{"compound": "amorphous SiO2 surface with an OH density of 4.1 nm⁻²", "system": "1-octanethiol adsorbed, 2.90 nm² supercell", "method": "ωB97M-V//r²SCAN+rVV10", "remark": "not checked against measurements; one patch of a glass that a learned potential made; the slab has a lower form", "molecular adsorption energy (negative if bound) [eV]": -1.04}
{"compound": "amorphous Ta2O5 surface with an OH density of 4.7 nm⁻²", "system": "HfCl4 adsorbed on a full inhibitor layer of (dimethylamino)trimethylsilane (bound by SiMe3(NMe2) + H* → SiC3H9* + C2H7N; 3.9 per nm²), less one molecule per cell,, 1.27 nm² supercell", "method": "rev-vdW-DF2//r²SCAN+rVV10", "remark": "not checked against measurements; one patch of a glass that a learned potential made; the slab has a lower form", "molecular adsorption energy (negative if bound) [eV]": -0.60}
{"compound": "clean Cu(111) surface", "system": "(cyclopentadienyl)tris(dimethylamido)hafnium adsorbed on a full inhibitor layer of pivalic acid (bound by tBuCOOH → C5H9O2* + ½ H2; 3.4 per nm²), less one molecule per cell,, 1.48 nm² supercell", "method": "optB88-vdW//r²SCAN+rVV10", "remark": "not checked against measurements; the inhibitors move aside, over an unknown barrier", "molecular adsorption energy (negative if bound) [eV]": -1.39}
{"compound": "bare Mo(110)", "system": "p-toluidine adsorbed, 1.12 nm² cell", "method": "optB88-vdW//r²SCAN+rVV10", "remark": "not checked against measurements", "molecular adsorption energy (negative if bound) [eV]": -3.02}
{"compound": "a-Si3N4 surface bearing 4.3 NH2 groups and 4.3 NH groups per nm²", "system": "MoCl5 adsorbed on a full inhibitor layer of methanesulfonic acid (bound by MeSO3H + NH2* → CH3SO3* + NH3; 3.4 per nm²), less one molecule per cell,, 1.16 nm² supercell", "method": "r²SCAN+rVV10", "remark": "not checked against measurements; one patch of a glass that a learned potential made; the slab has a lower form", "molecular adsorption energy (negative if bound) [eV]": -1.10}
{"compound": "bare TiN(100) slab", "system": "bis(cyclopentadienyl)ruthenium adsorbed on a full inhibitor layer of acetylacetone (enol) (bound by Hacac → C5H7O2* + ½ H2; 3.4 per nm²), less one molecule per cell,, 1.78 nm² supercell", "method": "rev-vdW-DF2//r²SCAN+rVV10", "remark": "not checked against measurements", "molecular adsorption energy (negative if bound) [eV]": -0.48}
{"compound": "clean W(110) surface", "system": "hexamethyldisilazane adsorbed, 1.13 nm² supercell", "method": "r²SCAN+rVV10", "molecular adsorption energy (negative if bound) [eV]": -1.02}
{"compound": "amorphous Al2O3 with 7.2 OH per nm²", "system": "MoO2Cl2 adsorbed on a full inhibitor layer of (diethylamino)trimethylsilane (bound by SiMe3(NEt2) + H* → SiC3H9* + C4H11N; 2.7 per nm²), less one molecule per cell,, 1.11 nm² cell", "method": "ωB97M-V//r²SCAN+rVV10", "remark": "not checked against measurements; one patch of a glass that a learned potential made; the slab has a lower form", "molecular adsorption energy (negative if bound) [eV]": -1.26}
{"compound": "clean Ru(0001) surface", "system": "diethyl sulfide adsorbed, 1.01 nm² supercell", "method": "rev-vdW-DF2//r²SCAN+rVV10", "remark": "this method missed its lab check on desorption", "molecular adsorption energy (negative if bound) [eV]": -2.12}
{"compound": "hydroxylated m-ZrO2(-111) with 4.5 bridging OH/nm²", "system": "bis(cyclopentadienyl)ruthenium adsorbed, 1.33 nm² supercell", "method": "HSE06-D3(BJ)//r²SCAN+rVV10", "remark": "not checked against measurements", "molecular adsorption energy (negative if bound) [eV]": -1.07}
{"compound": "amorphous HfO2 surface with an OH density of 6.7 nm⁻²", "system": "(cyclopentadienyl)tris(dimethylamido)hafnium adsorbed on a full inhibitor layer of 3-hexyne (bound by hexyne + H* → C6H11*; 2.5 per nm²), less one molecule per cell,, 1.19 nm² supercell", "method": "optB88-vdW//r²SCAN+rVV10", "remark": "not checked against measurements; one patch of a glass that a learned potential made", "molecular adsorption energy (negative if bound) [eV]": -1.40}
{"compound": "clean Pt(111) surface", "system": "HfCl4 adsorbed on a full inhibitor layer of acetic acid (bound by AcOH → C2H3O2* + ½ H2; 7.2 per nm²), 1.67 nm² supercell", "method": "rev-vdW-DF2//r²SCAN+rVV10", "remark": "not checked against measurements", "molecular adsorption energy (negative if bound) [eV]": -0.28}
{"compound": "amorphous InGaZnO4 surface with an OH density of 6.9 nm⁻²", "system": "bis(ethylcyclopentadienyl)ruthenium adsorbed on a full inhibitor layer of (dimethylamino)trimethylsilane (bound by SiMe3(NMe2) + H* → SiC3H9* + C2H7N; 3.4 per nm²), 1.16 nm² supercell", "method": "rev-vdW-DF2//r²SCAN+rVV10", "remark": "not checked against measurements; crowded by its periodic images; one patch of a glass that a learned potential made; the slab has a lower form", "molecular adsorption energy (negative if bound) [eV]": -0.67}
{"compound": "amorphous TiO2 surface with an OH density of 4.1 nm⁻²", "system": "MoO2Cl2 adsorbed on a full inhibitor layer of bis(dimethylamino)dimethylsilane (bound by SiMe2(NMe2)2 + H* → SiC4H12N* + C2H7N; 2.0 per nm²), 1.46 nm² supercell", "method": "optB88-vdW//r²SCAN+rVV10", "remark": "not checked against measurements; one patch of a glass that a learned potential made", "molecular adsorption energy (negative if bound) [eV]": -1.18}
{"compound": "Si(100) (2×1) reconstructed surface with every dimer atom capped by one H", "system": "bis(cyclopentadienyl)dimethylhafnium adsorbed, 1.18 nm² supercell", "method": "HSE06-D3(BJ)//r²SCAN+rVV10", "remark": "not checked against measurements", "molecular adsorption energy (negative if bound) [eV]": -0.69}